Calculations on a neutral O vacancy (site 1 of 3) in BaMnO3 in R3m (30-atom cell, from the pure elements) with r2SCAN+rVV10 yield a defect formation energy of 3.65 eV.
Calculations on neutral antisite Se on the Bi sublattice (Se(Bi)) (site 1 of 2) in Pb7Bi4Se13 in P-1 (48-atom cell, μi = μi(pure element)) with HSE06 (remark: doubtful: it includes the strain energy of another functional's geometry) yield a defect formation energy of 2.00 eV.
With SevenNet-l3i5 (machine-learned potential), we obtain for a neutral Ag-on-Pd antisite (site 4 of 4) in Pt2Pd9Ag in P4/mmm (24-atom cell, from the pure elements) a defect formation energy of -0.10 eV.
With HSE06, we obtain for a neutral Ba vacancy defect (Vac(Ba)) (site 1 of 2) in Ba3Ti2MoO9 in P-3m1 (30-atom cell, μi = μi(pure element)) (remark: doubtful: it includes the strain energy of another functional's geometry) a defect formation energy of 4.43 eV.
With HSE06, we obtain for a neutral Zn vacancy in V3Zn2N in P4132 (24-atom cell, from the pure elements) (remark: doubtful: it includes the strain energy of another functional's geometry) a defect formation energy of 2.18 eV.
Calculations on a neutral S vacancy (site 4 of 7) in TaW3S7Te in P1 (24-atom cell, from the pure elements) with HSE06+D3(BJ) (remark: doubtful: it includes the strain energy of another functional's geometry) yield a defect formation energy of 3.85 eV.
Calculations on a neutral Y vacancy defect (Vac(Y)) in YAu6Al in C2/m (32-atom cell, μi = μi(pure element)) with r2SCAN yield a defect formation energy of 2.88 eV.
Calculations on a neutral Cl vacancy defect (Vac(Cl)) in ordered CuI0.75Cl0.25 in P-43m (32-atom cell, μi = μi(pure element)) with r2SCAN (remark: doubtful) yield a defect formation energy of 2.78 eV.
With PBEsol, we obtain for the neutral O interstitial (O(i)) in Ni6Zn2Ge in P-62m (27-atom cell, μi = μi(pure element)) a defect formation energy of 0.47 eV.
With PBEsol, we obtain for a neutral Zr vacancy defect (Vac(Zr)) (8-fold site) in Zr3CoSi3 in C2/m (42-atom cell, μi = μi(pure element)) a defect formation energy of 4.14 eV.
Calculations on neutral antisite Zr on the Sc sublattice (Zr(Sc)) in ScHf3Zr2 in P-62m (48-atom cell, μi = μi(pure element)) with SevenNet-0 (machine-learned potential) yield a defect formation energy of 0.07 eV.
Calculations on a neutral Ru vacancy defect (Vac(Ru)) in ScZrRuGa in P4mm (32-atom cell, μi = μi(pure element)) with PBEsol yield a defect formation energy of 1.76 eV.
Calculations on the neutral H interstitial (H(i)) in CdS in R3m (supercell size: 24 atoms, chemical potential limit: S-rich) with HSE06 (remark: doubtful: it includes the strain energy of another functional's geometry) yield a defect formation energy of 2.24 eV.
Calculations on a neutral Sr vacancy defect (Vac(Sr)) in Ba8Sr2Ca in P-1 (33-atom cell, μi = μi(pure element)) with PET-MAD-S 1.6 (machine-learned potential) yield a defect formation energy of 0.90 eV.
With PBEsol, we obtain for a neutral Ca-on-Sr antisite (site 3 of 5) in Sr14CaMg in P4/mmm (32-atom cell, from the pure elements) a defect formation energy of 0.02 eV.
With mBEEF, we obtain for a neutral Mg vacancy defect (Vac(Mg)) (next to 4 Ca and 4 La) in Ca3Mg4La in P4/mmm (32-atom cell, μi = μi(pure element)) (remark: doubtful: it includes the strain energy of another functional's geometry) a defect formation energy of 1.04 eV.
With r2SCAN, we obtain for a neutral P vacancy defect (Vac(P)) (site 1 of 3) in ordered GaP0.75Sb0.25 in P3m1 (32-atom cell, μi = μi(pure element)) (remark: doubtful) a defect formation energy of 2.31 eV.
Calculations on a neutral Nb vacancy (next to 4 Ge, 2 Nb, 4 Si and 2 Ti) in Ti4Nb4Si5Ge3 in Pm (32-atom cell, from the pure elements) with r2SCAN yield a defect formation energy of 1.68 eV.
Calculations on a neutral Hf vacancy defect (Va(Hf)) in Ba3Hf2VO9 in P-3m1 (30-atom cell, μi = μi(pure element)) with HSE06 (remark: doubtful: it includes the strain energy of another functional's geometry) yield a defect formation energy of 13.65 eV.
With r2SCAN, we obtain for a neutral Ta vacancy in Ti3Ta2NbRu6 in I4/mmm (24-atom cell, from the pure elements) a defect formation energy of 1.55 eV.
Calculations on neutral antisite S on the Hf sublattice (S(Hf)) (site 2 of 4) in ordered Hf0.8Zr0.2S1.8Se0.2 in P3m1 (45-atom cell, μi = μi(pure element)) with SevenNet-l3i5+D3(BJ) (machine-learned potential) yield a defect formation energy of 5.66 eV.
Calculations on a neutral Zn vacancy in Cd2Zn2S3Se in Amm2 (32-atom cell, from the pure elements) with PBEsol yield a defect formation energy of 3.70 eV.
Calculations on a neutral S-on-Se antisite (site 1 of 2) in Cd4SSe3 in Amm2 (32-atom cell, from the pure elements) with r2SCAN+D3(BJ)-ATM (remark: doubtful: it includes the strain energy of another functional's geometry) yield a defect formation energy of -0.17 eV.
Calculations on a neutral Pt vacancy (4-fold site) in Sr2Pt3AuGe4 in P-4m2 (30-atom cell, from the pure elements) with HSE06 (remark: doubtful: it includes the strain energy of another functional's geometry) yield a defect formation energy of 1.44 eV.